Computed values

1. Ca7GaRu16O48 [P-31m]: r²SCAN (remark: the magnetic order is undecided) highest magnetic moment on any atom 1.40 μ_B, spontaneous magnetization 0.00 T, absolute spin polarisation at the Fermi level 0.00 %, energy advantage of parallel spin alignment over the best alternative arrangement -119 meV per magnetic atom